short-circuited Ru(0001)/Hf0.5Zr0.5O2(111)/Ru(0001) capacitor with a polar Pca2_1 film, 6 cation planes thick, ordered alloy, hcp Ru strained to fit the film, abrupt single-domain model, polarization counted from cubic fluorite, with 1/2 O removed and 1/2 N added for each outermost cation at its top interface, polarized toward the top interface by TASK on r²SCAN+rVV10 geometries (remark: the same calculation in HSE06 missed its lab check) => electron injection barrier at the electrode from which the polarization points away 2.14 eV, electron Schottky barrier height with polarization pointing toward the interface 1.94 eV, p-type SBH (polarization away from the interface) 3.18 eV, φBp at the interface where P points from the film into the electrode 3.38 eV
short-circuited IrO2(100)/AlN(0001)/IrO2(100) capacitor with a wurtzite film and O-terminated electrodes, monodomain film of 8 cation layers, rutile IrO2 electrodes strained to the film lattice by PBEsol with a finer k-mesh on r²SCAN+rVV10 geometries (remark: the same calculation in HSE06 missed its lab check; an electrode reconstructed; an interface reacted) => electron injection barrier at the electrode from which the polarization points away 2.99 eV, electron Schottky barrier height with polarization pointing toward the interface 2.76 eV, p-type SBH (polarization away from the interface) 1.22 eV, φBp at the interface where P points from the film into the electrode 1.45 eV